Simulation summary

MS-PBEl predicts that a Ga_Zn center in a sheet of zinc indium selenide (1 out of 4) (remark: doubtful: it includes the strain energy of another functional's geometry) has a substitution energy E_sub of -0.34 eV.
HSE06 hybrid DFT predicts that an O_N center (next to 1 Hf and 5 Ti) in HfTi5N4 (space group P-1) (1 out of 12) has a substitution energy E_sub of -0.98 eV.
r2SCAN meta-GGA gives an I_Se center (site 2 of 3) in Cd2Zn4S3Se3 (space group Pm) (1 out of 6) a substitution energy E_sub of 1.94 eV.
r2SCAN meta-GGA gives Li substituting for As in CdAs2 (space group I4122) (1 in 16) a substitution energy E_sub of 1.05 eV.
optB86b-vdW gives a Lu_Nb center in Nb3Se4 (space group P63/m) (1 out of 12) (remark: doubtful: it includes the strain energy of another functional's geometry) a substitution energy E_sub of -1.36 eV.
DFT (PBEsol) gives a Zn_Si center (site 3 of 5) in 15R-silicon carbide (1 out of 35) (remark: doubtful: the cell isn't fully relaxed) a substitution energy E_sub of 4.65 eV.
WC predicts that N substituting for S (site 5 of 6) in Cd3HgZn2S6 (space group P3m1) (1 in 18) (remark: doubtful: it includes the strain energy of another functional's geometry) has a substitution energy E_sub of 3.15 eV.
PET-OMat-S (machine-learned potential) predicts that a Rh_Co center in Hf2Ir2Co2InAl (space group P-4m2) (1 out of 8) has a substitution energy E_sub of -0.91 eV.
r2SCAN meta-GGA predicts that a Ge_C center in Al2CS (space group P-4m2) (1 out of 8) (remark: doubtful) has a substitution energy E_sub of 1.44 eV.
r2SCAN meta-GGA predicts that a Co_Nb center in WC-type niobium nitride (1 out of 18) has a substitution energy E_sub of 3.89 eV.
PET-MAD-S 1.6 (machine-learned potential) predicts that a P_Ge center in half-Heusler ZrNiGe (space group F-43m) (1 out of 8) has a substitution energy E_sub of -0.54 eV.
DFT (PBEsol) gives a W_Ta center in Ta2Fe3Ni (space group R-3m) (1 out of 8) a substitution energy E_sub of 0.63 eV.
r2SCAN meta-GGA predicts that a Cd_Al center (site 1 of 6) in RuCu3Al6 (space group P3m1) (1 out of 18) has a substitution energy E_sub of 0.93 eV.
PET-OMat-S (machine-learned potential) gives a Co_Ni center (site 2 of 3) in Ti4RuNi3 (space group P4/mmm) (1 out of 12) a substitution energy E_sub of -0.12 eV.
MACE-MPA-0 (machine-learned potential) gives a Cl_S center (site 3 of 3) in Zn5S3Te2 (space group R3m) (1 out of 12) a substitution energy E_sub of 0.28 eV.
MACE-MPA-0 (machine-learned potential) predicts that a Mg_In center (site 3 of 5) in In5Ga2As2Sb5 (space group Cm) (1 out of 15) has a substitution energy E_sub of -0.18 eV.